Compound	Symmetry	Case	Method	Remark	E_form [eV]
MgInCl3	Pm-3m	neutral Cl vacancy, 40-atom cell, from the pure elements	PET-OMat-S (machine-learned potential)	-	3.11
Mg2ScGe	P4/mmm	neutral Mg-on-Ge antisite, 32-atom cell, from the pure elements	hybrid DFT (HSE06)	doubtful: it includes the strain energy of another functional's geometry	1.69
InGa3Se4	Pmm2	neutral In vacancy, 32-atom cell, from the pure elements	TM	doubtful: it includes the strain energy of another functional's geometry	2.14
tetragonal intermetallic Mn2Pt9Sn	P4/mmm	neutral Pt vacancy (site 4 of 4), 24-atom supercell, referenced to the pure elements	DFT (r2SCAN)	-	0.99
monoclinic yttrium scandium aluminum nitride YSc3Al2N6	C2/m	neutral antisite Al on the Sc sublattice (site 2 of 2), 36-atom supercell, referenced to the pure elements	r²SCAN+SOC	doubtful: it includes the strain energy of another functional's geometry	2.16
triclinic chromium rhodium selenide CrRh2Se4	P-1	neutral Se vacancy (4-fold site), 28-atom supercell, referenced to the pure elements	MACE-MPA-0 (machine-learned potential)	-	1.96
monoclinic scandium indium nitride Sc2InN3	C2/c	neutral Sc vacancy (site 1 of 2), 36-atom supercell, referenced to the pure elements	TM	doubtful: it includes the strain energy of another functional's geometry	9.34
rhombohedral sodium mercury fluoride NaHgF3	R3c	neutral antisite Na on the Hg sublattice, 40-atom supercell, referenced to the pure elements	DFT-PBEsol	doubtful	-1.77